Simulation summary

[r2SCAN on r2SCAN+rVV10 geometries] clean NiSi(010) (Pnma setting, b the shortest axis), surface Ni atom (bonded to 4 Si, and to C of the adsorbate; 0.1 Å below the adsorbate-free surface's top heavy atom) beside intact adsorbed CF, areal coverage of 0.89 per square nanometer (remark: the thin slab distorts; the surface is metastable, as it has a lower form; a bond of the surface opens): ground-state QTAIM charge of Ni = -0.33 e, Bader charge on Ni in the core-hole state, including the charge of the hole = 0.00 e
[r2SCAN on r2SCAN+rVV10 geometries] clean NiAl(110) surface, surface Ni atom (bonded to 6 Al and 4 Ni, and to Cl of the adsorbate; 0.1 Å below the adsorbate-free surface's top heavy atom; one of 2 alike) beside adsorbed atomic Cl, areal coverage of 1.08 per square nanometer: ground-state QTAIM charge of Ni = -1.36 e, Bader charge on Ni in the core-hole state, including the charge of the hole = -0.59 e